- B3 magnesium sulphide, Sc substitutional on Mg, growth conditions giving the lowest defect formation energy: r2SCAN with HSE06 band edges (remark: further charges may be stable) defect formation enthalpy with the Fermi energy at midgap 0.05 eV
- titanite-type CaGe₂O₅ [C2/c], missing Ge atom, Wyck. 4e, frac. coords 0 0.69 0.25, defect's lowest-energy growth limit: r2SCAN with HSE06 band edges (remark: further charges may be stable) defect formation enthalpy with the Fermi energy at midgap 5.67 eV
- MgAl2O4 spinel [Fd-3m], Al on Mg's site, in the growth that favours it most: r2SCAN with HSE06 band edges (remark: further charges may be stable) defect formation enthalpy with the Fermi energy at midgap -1.49 eV
- Zn2VN3 [Cmc21], Ni on Zn's site, in equilibrium with the phases into which the crystal would decompose: r2SCAN with HSE06 band edges (remark: further charges may be stable) defect formation enthalpy with the Fermi energy at midgap 2.43 eV